Calculated properties

## rhombohedral perovskite lanthanum aluminium oxide, complex of a nitrogen dopant on an oxygen site and an aluminum vacancy, charge +1, C1 symmetry
RPBE at r²SCAN's lattice results
mean N–O distance (defect N to 2 O neighbours): 1.370 Å